Computed values

1. RuI3 in No. 162, neutral iodine-site vacancy, 24-atom cell: rVV10 near-Fermi-level density of states (DOS, window half-width ≈ 0.4 eV) 1.048 states/eV per atom, spin polarisation near the Fermi level -20.25 %, total spin magnetic moment of the cell 3.516 μB, largest atomic spin magnetic moment 0.389 μB
2. Ta2CrRu in No. 225, neutral antisite ruthenium on the tantalum sublattice, 32-atom cell, from the pure elements: DFT (LDA) E_form 1.69 eV
3. Ca4PtAu in No. 15, (001) surface, 10.9 Å film: WC vacuum work function 2.04 eV
4. MgSiO3 post-perovskite, substitutional beryllium impurity at the magnesium site, 1 in 6: DFT-r2SCAN substitution energy 1.10 eV
5. BaCo2N2, thin (101)-oriented layer, about 8 Å thick (on the ordered crystal's own axes), with Cu for the outermost Co: DFT-HSE06 (remark: doubtful) E_vac − E_CBM 2.33 eV
6. MgTi2O4 in No. 141, substitutional copper impurity at the magnesium site, 1 in 4: SCAN+rVV10 (remark: doubtful: the cells may differ in a second way, such as a distortion that only some of them made, so their differences needn't come from the stated change) near-Fermi-level density of states (DOS, window half-width ≈ 0.4 eV) 0.410 states/eV per atom
7. YGaN2 in No. 156, (11-20) surface, 7.0 Å film: DFT-PBEsol E_vac − E_CBM 2.25 eV
8. MoN in No. 159, substitutional zinc impurity at the molybdenum site (site 1 of 2), 1 in 24: PET-OMat-S (machine-learned potential) substitution energy 1.84 eV
9. WMo3S4Te4 in No. 8: r²SCAN+rVV10 unit cell dimension a 27.61 angstrom, b 3.360 angstrom, c-axis lattice parameter 5.794 angstrom
10. MgZr2Pt2 in No. 127, neutral antisite platinum on the zirconium sublattice, 30-atom cell: DFT-r2SCAN near-Fermi-level density of states (DOS, window half-width ≈ 0.4 eV) 0.625 states/eV per atom
11. Mn2Ge in P63/mmc: DFT-PBEsol unit cell dimension a 4.109 angstrom, c-axis lattice parameter 4.977 angstrom
12. CaLaCo4Ge4 in P4/mmm, (101) surface, 3.7 Å film: DFT-HSE06 (remark: doubtful: it includes the strain energy of another functional's geometry) γ_surf 1.57 J m-2
13. PdSiS3 in C2/m, Bi substituting for Pd, 1 in 6: rVV10 (remark: doubtful: the moment doesn't fit the electron count, so bands are partly filled on this k-mesh) total spin magnetic moment of the cell 0.781 μB, largest atomic spin magnetic moment 0.359 μB
14. Zr3MoAl2N2 in P3m1: PET-OMat-S (machine-learned potential) G_Hill 84.84 GPa, E_VRH 211.2 GPa, C11 231.5 GPa, C12 73.81 GPa, C13 98.96 GPa, C33 239.2 GPa
15. La4Pt2Pd2AsP3 in No. 44: DFT-PBEsol volume 20.8 A^3/atom
16. BaSrGa2Al2 in No. 99, substitutional germanium impurity at the gallium site (site 1 of 2), 1 in 8: DFT (LDA) (remark: doubtful: it includes the strain energy of another functional's geometry) substitution energy -0.14 eV
17. La3MnGaS7 in P63, neutral La vacancy, 24-atom cell: DFT-PBEsol (remark: not the ground state) theoretical HOMO-LUMO gap 0.000 eV
18. Fe8Sn in No. 139: DFT-r2SCAN (remark: doubtful: it relaxed to a cell whose proportions differ from the given one's by over 8%) formation energy from the elements 0.12 eV/atom
19. VPt2SSe5 in No. 8, freestanding sheet, 1 layer: HSE06+D3(BJ) theoretical E_g 1.08 eV
20. HfRh4Zn2Al in No. 123: DFT-HSE06 near-Fermi-level density of states (DOS, window half-width ≈ 0.4 eV) 0.188 states/eV per atom
21. SnGeS2Se2 in No. 11, freestanding sheet, 2 layers: r²SCAN+rVV10 cleaving energy 0.30 J m-2
22. Zr2Ge in P-62m, (10-10) surface, 12.8 Å film: DFT-PBEsol near-Fermi-level density of states (DOS, window half-width ≈ 0.2 eV) 0.928 states/eV per atom
23. TiIn3 in No. 139: r²SCAN-L (remark: doubtful: it includes the strain energy of another functional's geometry) formation energy from the elements -0.06 eV/atom
24. PtPd6Cu in P4/mmm, neutral Cu-on-Pt antisite, 32-atom cell, from the pure elements: DFT-PBEsol E_form -0.22 eV